Simulation summary

Task: estimate the r2SCAN+rVV10//rev-vdW-DF2 result for AlHI2 adsorbed on Al/Co-terminated CoAl(110) (remark: the same calculation in rev-vdW-DF2 missed its lab check on binding energies; an adsorbate has partly split; some starts fell apart, so it may be short-lived; the slab's lower magnetic state isn't used).
Answer: G_ads (harmonic), 10 Pa, 200 °C -2.48 eV, G_ads (harmonic), 10 Pa, 300 °C -2.21 eV and G_ads (harmonic), 10 Pa, 400 °C -1.94 eV

Task: estimate the transition-state theory on r2SCAN+rVV10 result for the reaction SiMe3(NMe2) → C5H14NSi* + H* (by C-H scission; SiMe3(NMe2) = (dimethylamino)trimethylsilane) on Co(0001) surface with a full monolayer of hydrogen adsorbed at fcc sites (0.84 nm² cell, gas at 10 Pa) (remark: this method missed its lab check on sticking probabilities; another reaction may be faster; assumes that the H is carried off; its electronic state is in doubt).
Answer: log10(r_net / s⁻¹) per site at 150 °C, competing reactions neglected -16.0, log10(r_net / s⁻¹) per site at 250 °C, competing reactions neglected -12.9, log10(r_net / s⁻¹) per site at 350 °C, competing reactions neglected -10.8 and log10(r_net / s⁻¹) per site at 450 °C, competing reactions neglected -9.3

Task: estimate the rev-vdW-DF2 result for the surface reaction CH3CC(ads) → CH3C(ads) + C(ads) on aluminum-terminated γ-TiAl(110).
Answer: C–C separation in the transition state of the bond undergoing scission 2.10 angstrom, ν_imag of the transition state (magnitude, slab frozen) 410 cm-1, q_ads(TS), net Bader charge -3.27 e and ΔZPE‡ (forward) -0.07 eV

Task: estimate the transition-state theory on optB88-vdW//r2SCAN+rVV10 result for the reaction C-H* + RuO4 → C-(RuO4·H)* on amorphous SiO2 with a methylated surface, used as a model of SiOCH, having 2.8 Si-CH3 and 1.4 OH per square nanometer (1.45 nm² cell, gas at 10 Pa) (remark: r2SCAN+rVV10 missed its lab check on sticking probabilities; a lower, reacted state exists; one patch of a glass that a learned potential made; the slab may have a lower form).
Answer: log10(r_net / s⁻¹) per site at 150 °C, competing reactions neglected -7.7, log10(r_net / s⁻¹) per site at 250 °C, competing reactions neglected -6.3, log10(r_net / s⁻¹) per site at 350 °C, competing reactions neglected -5.2 and log10(r_net / s⁻¹) per site at 450 °C, competing reactions neglected -5.2